Calculations on Ag4CaSc (Cmmm, orthorhombic) with r2SCAN yield a CIE 1976 lightness of 77, a CIE 1976 a* coordinate of 0.00, a b* of 9 and a chroma (C*_ab) of 9. With r2SCAN, we obtain for B2GaIr5Sc2 (P4/mbm, tetragonal) a CIE 1976 lightness of 76, a CIE 1976 a* coordinate of -2, a b* of 1 and a chroma (C*_ab) of 2. With r2SCAN, we obtain for Ag2AlY (Fm-3m, cubic) a CIE 1976 lightness of 79, a CIE 1976 a* coordinate of -5, a b* of 4 and a chroma (C*_ab) of 6. With r2SCAN, we obtain for AgAl4Zn (C2/m, monoclinic) a CIE 1976 lightness of 92, a CIE 1976 a* coordinate of 0.00, a b* of 0.00 and a chroma (C*_ab) of 0.00. With r2SCAN, we obtain for Al10MgRu2 (Cmcm, orthorhombic) a CIE 1976 lightness of 81, a CIE 1976 a* coordinate of -2, a b* of -2 and a chroma (C*_ab) of 3. Calculations on MoSb4Zr (Cm, monoclinic) with r2SCAN yield a CIE 1976 lightness of 76, a CIE 1976 a* coordinate of 0.00, a b* of 0.00 and a chroma (C*_ab) of 0.00. Calculations on InTe2 (C2/m) with r2SCAN+rVV10 yield a CIE 1976 lightness of 72, a CIE 1976 a* coordinate of -2, a b* of 0.00 and a chroma (C*_ab) of 2. Calculations on Cu8Ge (I4/mmm) with r2SCAN yield a CIE 1976 lightness of 86, a CIE 1976 a* coordinate of 6, a b* of 11 and a chroma (C*_ab) of 12. With r2SCAN, we obtain for Ga3ScTi3 (P63/m, hexagonal) a CIE 1976 lightness of 78, a CIE 1976 a* coordinate of 2, a b* of -1 and a chroma (C*_ab) of 2. Calculations on BaSr2Ag2 (P4/mbm) with r2SCAN yield a CIE 1976 lightness of 83, a CIE 1976 a* coordinate of -2, a b* of 3 and a chroma (C*_ab) of 4. With r2SCAN, we obtain for Co3Ni4 (I4/mmm) a CIE 1976 lightness of 84, a CIE 1976 a* coordinate of 1, a b* of -2 and a chroma (C*_ab) of 2. Calculations on Al6CaGa2 (P4/mmm, tetragonal) with r2SCAN yield a CIE 1976 lightness of 88, a CIE 1976 a* coordinate of 0.00, a b* of -3 and a chroma (C*_ab) of 3.